First-principles data

Calculations on S on F's site in alpha-AlF3 [R-3c] with r²SCAN yield a Bader charge of the S atom in charge state +3 of 1.31 e.